DFT results

Q: What does r2SCAN give for cubic Nd$_{3}$Pt$_{3}$Bi$_{4}$ (space group I-43d, No. 220)?
A: The volume is 26 Å³ per atom.

Task: estimate the r2SCAN result for RbBC4N4 (space group I41/a).
Answer: volume 19 Å³ per atom

Task: estimate the PBE result for monoclinic KBaVSe$_{4}$ (space group P2$_{1}$/m, No. 11).
Answer: volume 33 Å³ per atom

Q: What does r2SCAN+U give for rhombohedral CrWO$_{3}$ (space group R-3, No. 148)?
A: The volume is 10 Å³ per atom.